When the splitting of SiBr₃CH₃* into SiBr₃* and CH₃* on the tetragonal MoSi₂(112) surface with silicon as the outermost layer is calculated with optB88-vdW//rev-vdW-DF2 (remark: the same calculation in rev-vdW-DF2 missed its lab check), the activation energy (E_a) relative to the adsorbed reactant state is 1.56 eV and the apparent activation energy relative to the gas-phase reactant is 0.91 eV. When the elementary step Al(C₂H₅)Cl* → AlCl* + C₂H₅* on Al-terminated γ-phase TiAl(110) is calculated with RPBE//rev-vdW-DF2, the activation energy (E_a) relative to the adsorbed reactant state is 0.43 eV. We ran optB88-vdW//rev-vdW-DF2 on the elementary step cyclo[C(CC)CCHCCHCH]* → cyclo[C(CC)CCCCHCH]* + H* on the Ru(101̄1) surface (remark: the same calculation in rev-vdW-DF2 missed its lab check) and found that its activation energy (E_a) relative to the adsorbed reactant state is 1.07 eV. We ran RPBE//rev-vdW-DF2 on the reaction COH* → OH* + C* on Si-terminated Mo3Si(110) and found that its activation energy (E_a) relative to the adsorbed reactant state is 0.97 eV. We ran optB88-vdW//rev-vdW-DF2 on the reaction Ir(C2H4)2(Cp)* → Ir(C2H4)2* + (Cp)* on Al/Ir-terminated IrAl(110) (remark: the same calculation in rev-vdW-DF2 missed its lab check; the path may rise further; a lower path, on which other bonds change too, may exist; only an estimate, as no saddle converged) and found that its activation energy (E_a) relative to the adsorbed reactant state is 1.57 eV and its apparent activation energy relative to the gas-phase reactant is 0.86 eV. When the reaction CHC* → CH* + C* on Si-terminated HfSi(210) (axes b < c < a) is calculated with rev-vdW-DF2 (remark: this method missed its lab check; the surface itself rearranges), the activation energy (E_a) relative to the adsorbed reactant state is 1.55 eV. When the elementary step CH₃OH* + * → CH₃* + OH* on Co(0001) is calculated with RPBE//rev-vdW-DF2 (remark: the path may rise further; a lower path, on which other bonds change too, may exist; only an estimate, as no saddle converged), the activation energy (E_a) relative to the adsorbed reactant state is 1.22 eV and the apparent activation energy relative to the gas-phase reactant is 1.22 eV. We ran rev-vdW-DF2 on HCHO(ads) → HCO(ads) + H(ads) on RhAl(110) with mixed Al/Rh termination (remark: this method missed its lab check) and found that its activation energy (E_a) relative to the adsorbed reactant state is 0.43 eV and its apparent activation energy relative to the gas-phase reactant is -0.80 eV.